Calculated properties

When the etch step (*O)SiF3 + HF(g) + HF(g) → *OH + HF(g) + SiF4(g) (HF breaking the last Si-O back bond, with a second HF as the proton's relay; once the site has reacted with 2 HF) on hydroxylated low-cristobalite SiO₂(101) with 4.9 non-geminal silanols per nm² (in-plane supercell area: 1.63 nm2) is calculated with HSE06-D3(BJ)//r2SCAN+rVV10 (remark: not checked against measurements), the co-adsorption energy of both molecules before reaction (negative if bound) is -1.22 eV, the reaction energy (from the separated reactants to the separated products) is -0.03 eV, the reaction energy (from the separated reactants to the separated products, at the best site found) is -0.11 eV, the reaction energy (from the separated reactants to the adsorbed products, before desorption) is -0.86 eV and the desorption energy of both gaseous products is 0.83 eV. We ran HSE06-D3(BJ)//r2SCAN+rVV10 with a CCSD(T) cluster correction on the etch step (*N)2(*NH)SiBr + HF(g) + H2O(g) → (*N)2(*NH)SiF + HBr(g) + H2O(g) (HF replacing Br, with H2O as the proton's relay) on (0001)-oriented β-Si₃N₄ covered by NH₂ and NH species at respective areal densities of 6.0 and 6.0 per nm² (lateral cell size: 1.50 nm²) (remark: not checked against measurements; a proton is already shared or passed in the adsorbed state) and found that its co-adsorption energy of both molecules before reaction (negative if bound) is -1.17 eV.